PBEsol predicts that CsSr<sub>2</sub>O<sub>6</sub>I (space group No. 148) has a bulk modulus of 55 GPa. GAM predicts that CoPt<sub>3</sub> (space group No. 221) (+3.6% shear strain between [110] and [001]) (remark: without LO-TO splitting) has a highest zone-center phonon of 208 cm⁻¹. SG4 predicts that TaCu<sub>3</sub> (space group No. 123) has a volume of 13.0 Å³ per atom. HSE06 predicts that CaYPt<sub>2</sub> (space group No. 123) (+1.5% uniaxial strain along [001], other dimensions held) has a density of states within about 0.2 eV of the Fermi level of 0.426 states/eV per atom, an energy relative to the unstrained cell of 1.561 meV/atom and a uniaxial stress, positive in tension of 1.844 GPa. M06-SX predicts that PdZn2 (space group P-3m1) has a density of states within about 0.2 eV of the Fermi level of 0.241 states/eV per atom and a mean Fermi velocity of 11.94 10⁵ m/s. LDA predicts that HfZrS4 (space group P-3m1) (+0.75% biaxial strain in the (0001) plane) has a volume of 21.1 Å³ per atom. PET-MAD-S 1.6 (machine-learned potential) gives Ta<sub>4</sub>NbW (space group No. 12) a shear modulus (Hill average) of 39.04 GPa, a Young's modulus (Hill average) of 107.2 GPa, a highest zone-centre vibration of the computed cell of 172.0 cm⁻¹, an energy of mixing from Ta5W and Nb5W in the C2/m structure of -7.633 meV/atom, a Poisson's ratio (Hill average) of 0.373 and a longitudinal speed of sound in a polycrystal of 3.508 km/s. r2SCAN gives Cu<sub>2</sub>GaBS<sub>4</sub> (space group No. 82) (+3% uniaxial strain along [100]) an energy relative to the unstrained cell of 4.119 meV/atom and a uniaxial stress, positive in tension of 2.748 GPa. Measurements on unstrained InSb (zincblende, F-43m) find a band gap of 0.18 eV (298 K). HSE06 gives indium antimonide-I (+2% biaxial strain in the (001) plane) a theoretical band gap of 0.00 eV. OFR2 gives TiCoSi (space group No. 189) (-1.2% uniaxial strain along [11-20]) a volume of 12.5 Å³ per atom. r2SCAN gives La2Ru3Pt (space group R-3m) a density of states within about 0.2 eV of the Fermi level of 0.608 states/eV per atom. TPSS predicts that TiRuPtAl (space group P4mm) has a density of states within about 0.2 eV of the Fermi level of 0.502 states/eV per atom and a mean Fermi velocity of 3.082 10⁵ m/s. r2SCAN predicts that Sc<sub>4</sub>TiVPt<sub>6</sub> (space group No. 12) (remark: without LO-TO splitting) has a highest zone-center phonon of 291 cm⁻¹. PET-MAD-S 1.6 (machine-learned potential) predicts that AgCuTl2S4 (space group I-42m) (+3.6% biaxial strain in the (001) plane) (remark: without LO-TO splitting) has a highest zone-center phonon of 284 cm⁻¹. PBEsol gives KNaZr2O6 (space group Cm) an electron effective mass of 1.13 electron masses. PBEsol gives TlSbF6 (space group C2/m) (+0.5% biaxial strain in the (001) plane) a lowest optical phonon at the zone centre (negative if imaginary) of 22.30 cm⁻¹, a mean electronic relative permittivity of 2.255 and a long-wavelength refractive index (mean over directions) of 1.502. HSE06 gives LiMgPtBi (space group F-43m) a theoretical band gap of 0.00 eV. PET-OMat-S (machine-learned potential) gives GeSi2 (space group P-3m1) (at 1 GPa) a volume of 21.1 Å³ per atom. PBEsol predicts that Mg<sub>4</sub>SnZnO<sub>6</sub> (space group No. 12) has a bulk modulus of 135 GPa. r2SCAN gives CmPd<sub>2</sub> (space group No. 227) (remark: not the ground state) a lowest optical phonon at the zone centre (negative if imaginary) of 15.15 cm⁻¹. LAK gives MgZnHg4S5Se (space group Cm) a theoretical band gap of 0.76 eV. HSE06 predicts that Pt<sub>2</sub>Ga<sub>2</sub>Al (space group No. 164) has a theoretical band gap of 0.00 eV. PBEsol predicts that SrYAuSe<sub>3</sub> (space group No. 63) has a hole mass (harmonic mean over directions) of 0.311 m_e, a shear modulus (Hill average) of 17.46 GPa, a Young's modulus (Hill average) of 47.20 GPa, a highest zone-centre vibration of the computed cell of 189.5 cm⁻¹, a Poisson's ratio (Hill average) of 0.352 and a longitudinal speed of sound in a polycrystal of 3.322 km/s. PBEsol predicts that Sc<sub>6</sub>Ir<sub>3</sub>NiPd<sub>2</sub> (space group No. 65) has a longitudinal speed of sound in a polycrystal of 4.894 km/s, a transverse speed of sound in a polycrystal of 2.469 km/s and an elastic Debye temperature of 323.9 K.